Compound  Symmetry  System  Method  Remark  Result
baddeleyite-type HfO<sub>2</sub>  -  Co dopant on a Hf site (CoHf), Δμ<sub>i</sub> = 0 for all elements, relative to the elemental phases  r2SCAN with HSE06 band edges  not checked against measurements  defect formation energy at mid-gap 8.26 eV; favored charge state for the Fermi level at the gap center -2 e
ordered Hf<sub>0.5</sub>Zr<sub>0.5</sub>O<sub>2</sub>  P2<sub>1</sub>, monoclinic  W dopant on a Zr site (WZr), ordered structure, atoms exchanged with the bulk elements  rev-vdW-DF2 with HSE06 band edges  not checked against measurements  defect formation energy at mid-gap 4.94 eV; favored charge state for the Fermi level at the gap center 2 e
ordered Ge<sub>0.25</sub>Si<sub>0.75</sub>  P-4m2, tetragonal  Nb dopant on a Ge site (NbGe), ordered structure, atoms exchanged with the bulk elements  rev-vdW-DF2 with HSE06 band edges  not checked against measurements  defect formation energy at mid-gap 3.06 eV; favored charge state for the Fermi level at the gap center 1 e
ZrO<sub>2</sub>  P4<sub>2</sub>/nmc, tetragonal  C dopant on an O site (CO), Δμ<sub>i</sub> = 0 for all elements, relative to the elemental phases  HSE06 hybrid DFT  an unsure finite-size correction; not checked against measurements  defect formation energy at mid-gap 4.42 eV; favored charge state for the Fermi level at the gap center 6 e; energy of formation for net charge +6 with the electron chemical potential at the VBM -12.79 eV
GaAl7N8  Cm  interstitial Fe, an ordered alloy, with the pure elements as reservoirs  r2SCAN with HSE06 band edges  a lower state may be missing; not checked against measurements  defect formation energy at mid-gap 5.77 eV; favored charge state for the Fermi level at the gap center 1 e
zinc-blende GaAs  F-43m, cubic  Li interstitial (Li<sub>i</sub>), Δμ<sub>i</sub> = 0 for all elements, relative to the elemental phases  rev-vdW-DF2 with HSE06 band edges  a lower state may be missing; not checked against measurements  defect formation energy at mid-gap -0.30 eV; favored charge state for the Fermi level at the gap center 1 e
cubic In<sub>2</sub>O<sub>3</sub>  -  Cl interstitial (Cl<sub>i</sub>), Δμ<sub>i</sub> = 0 for all elements, relative to the elemental phases  rev-vdW-DF2 with HSE06 band edges  a lower state may be missing; not checked against measurements  defect formation energy at mid-gap 3.16 eV; favored charge state for the Fermi level at the gap center 1 e
tungstenite (WS<sub>2</sub>)  P6<sub>3</sub>/mmc, hexagonal  Co dopant on a W site (CoW), Δμ<sub>i</sub> = 0 for all elements, relative to the elemental phases  r2SCAN+rVV10 with HSE06 band edges  not checked against measurements  defect formation energy at mid-gap 3.93 eV; favored charge state for the Fermi level at the gap center -1 e
β-Ga2O3  C2/m  interstitial Pt, with the pure elements as reservoirs  rev-vdW-DF2 with HSE06 band edges  a lower state may be missing; not checked against measurements  defect formation energy at mid-gap 4.25 eV; favored charge state for the Fermi level at the gap center 2 e
hexagonal CdS  -  Si dopant on a S site (SiS), at the chemical-potential limit giving the lowest formation energy, Δμ(Si) = 0 eV, Δμ(S) = -1.57 eV (elemental references)  r2SCAN+rVV10 with HSE06 band edges  not checked against measurements  defect formation energy at mid-gap 2.95 eV
wurtzite ZnO  P63mc  As on O's site, with the pure elements as reservoirs  rev-vdW-DF2 with HSE06 band edges  not checked against measurements  defect formation energy at mid-gap 5.45 eV; favored charge state for the Fermi level at the gap center 1 e
zinc-blende InP  -  Pd dopant on an In site (PdIn), Δμ<sub>i</sub> = 0 for all elements, relative to the elemental phases  HSE06 hybrid DFT  a hybrid suits this metal reservoir poorly; not checked against measurements  defect formation energy at mid-gap 1.94 eV; favored charge state for the Fermi level at the gap center -1 e; energy of formation for net charge +1 with the electron chemical potential at the VBM 1.86 eV; energy of formation for net charge 0 with the electron chemical potential at the VBM 2.09 eV; energy of formation for net charge -1 with the electron chemical potential at the VBM 2.65 eV; energy of formation for net charge -2 with the electron chemical potential at the VBM 3.90 eV
zinc-blende GaP  F-43m, cubic  Cu dopant on a Ga site (CuGa), Δμ<sub>i</sub> = 0 for all elements, relative to the elemental phases  r2SCAN with HSE06 band edges  not checked against measurements  defect formation energy at mid-gap 1.50 eV; favored charge state for the Fermi level at the gap center -2 e
cubic Y<sub>2</sub>O<sub>3</sub>  Ia-3, cubic  Ru interstitial (Ru<sub>i</sub>), Δμ<sub>i</sub> = 0 for all elements, relative to the elemental phases  HSE06 hybrid DFT  a lower state may be missing; a hybrid suits this metal reservoir poorly; not checked against measurements  defect formation energy at mid-gap 2.74 eV; favored charge state for the Fermi level at the gap center 2 e; energy of formation for net charge +4 with the electron chemical potential at the VBM -4.99 eV; energy of formation for net charge +3 with the electron chemical potential at the VBM -4.47 eV; energy of formation for net charge +2 with the electron chemical potential at the VBM -2.91 eV; energy of formation for net charge +1 with the electron chemical potential at the VBM 0.72 eV
rutile (TiO<sub>2</sub>)  -  Br dopant on an O site (BrO), Δμ<sub>i</sub> = 0 for all elements, relative to the elemental phases  rev-vdW-DF2 with HSE06 band edges  not converged with the cell's size; not checked against measurements  defect formation energy at mid-gap 4.39 eV; favored charge state for the Fermi level at the gap center 1 e
wurtzite GaN  P63mc  Cu on Ga's site, with the pure elements as reservoirs  r2SCAN with HSE06 band edges  not checked against measurements  defect formation energy at mid-gap 4.17 eV; favored charge state for the Fermi level at the gap center -1 e
3C-SiC  F-43m  N on C's site, with the pure elements as reservoirs  HSE06 hybrid DFT  not checked against measurements  defect formation energy at mid-gap -1.59 eV; favored charge state for the Fermi level at the gap center 1 e; energy of formation for net charge +1 with the electron chemical potential at the VBM -2.71 eV
cubic diamond (C)  -  Ag interstitial (Ag<sub>i</sub>), Δμ<sub>i</sub> = 0 for all elements, relative to the elemental phases  HSE06 hybrid DFT  a lower state may be missing; not converged with the cell's size; not checked against measurements  defect formation energy at mid-gap 25.04 eV; favored charge state for the Fermi level at the gap center 0.00 e; energy of formation for net charge +1 with the electron chemical potential at the VBM 22.87 eV; energy of formation for net charge 0 with the electron chemical potential at the VBM 25.04 eV; energy of formation for net charge -1 with the electron chemical potential at the VBM 28.61 eV
ZnInGaO<sub>4</sub>  R3m, rhombohedral  N dopant on an O site (NO), 3a site, 3-fold coordinated by Ga, average neighbour distance 1.91 Å, with elemental reservoirs  HSE06 hybrid DFT  not checked against measurements  defect formation energy at mid-gap 4.32 eV; favored charge state for the Fermi level at the gap center 0.00 e; energy of formation for net charge 0 with the electron chemical potential at the VBM 4.32 eV; energy of formation for net charge -1 with the electron chemical potential at the VBM 6.62 eV
ordered InAs<sub>0.25</sub>P<sub>0.75</sub>  P-43m, cubic  Cu interstitial (Cu<sub>i</sub>), ordered structure, atoms exchanged with the bulk elements  HSE06 hybrid DFT  a lower state may be missing; not checked against measurements  defect formation energy at mid-gap 0.70 eV; favored charge state for the Fermi level at the gap center 1 e; energy of formation for net charge +1 with the electron chemical potential at the VBM 0.13 eV
β-MoSi<sub>2</sub>  P6<sub>2</sub>22, hexagonal  Ni interstitial (Ni<sub>i</sub>), Δμ<sub>i</sub> = 0 for all elements, relative to the elemental phases  HSE06 hybrid DFT  an unsure finite-size correction; a lower state may be missing; a hybrid suits this metal reservoir poorly; not checked against measurements  defect formation energy at mid-gap 1.82 eV; favored charge state for the Fermi level at the gap center 0.00 e; energy of formation for net charge 0 with the electron chemical potential at the VBM 1.82 eV
quartz (SiO<sub>2</sub>)  P3<sub>2</sub>21, trigonal  Ar interstitial (Ar<sub>i</sub>), Δμ<sub>i</sub> = 0 for all elements, relative to the elemental phases  HSE06 hybrid DFT  a lower state may be missing; not checked against measurements  defect formation energy at mid-gap 3.33 eV; favored charge state for the Fermi level at the gap center 0.00 e; energy of formation for net charge 0 with the electron chemical potential at the VBM 3.33 eV
2H-MoTe<sub>2</sub>  P6<sub>3</sub>/mmc, hexagonal  Al interstitial (Al<sub>i</sub>), Δμ<sub>i</sub> = 0 for all elements, relative to the elemental phases  r2SCAN+rVV10 with HSE06 band edges  a lower state may be missing; not checked against measurements  defect formation energy at mid-gap 1.71 eV; favored charge state for the Fermi level at the gap center 1 e
wurtzite AlN  -  O interstitial (O<sub>i</sub>), Δμ<sub>i</sub> = 0 for all elements, relative to the elemental phases  r2SCAN with HSE06 band edges  a lower state may be missing; not checked against measurements  defect formation energy at mid-gap 1.42 eV; favored charge state for the Fermi level at the gap center 0.00 e